First-principles data

Q: What does r2SCAN+D4 give for yttrium copper chloride (YCuCl4) [#88]?
A: The theoretical energy band gap is 2.5 eV.

Task: estimate the HSE06 hybrid DFT result for palladium sulfate [#15].
Answer: theoretical energy band gap 3.2 eV